Computed values

Compound	Space group	Case	Functional	Result
Co2BaF6	P-31m	+2.4% uniaxial strain along [11-20]	DFT-HSE06	maximum atom-resolved spin moment 2.742 μB; strain-induced change in total energy 1.475 meV atom⁻¹; uniaxial stress (+ tensile, − compressive) 1.284 GPa
CuPdTi	I4mm	on the lattice of HfPdCu	DFT-HSE06	computed VBM–CBM gap 0.00 eV
cubic perovskite cesium magnesium trichloride	-	-	BEEF-vdW	Voigt–Reuss–Hill shear modulus 18.54 GPa; Young's modulus (Voigt–Reuss–Hill average) 45.80 GPa; elastic stiffness constant C11 48.86 GPa; elastic stiffness constant C12 18.83 GPa; elastic stiffness constant C44 21.34 GPa
Mo3TaW2	Cmm2	-	EAM (force field)	average volume per atom 16.1 Å³ per atom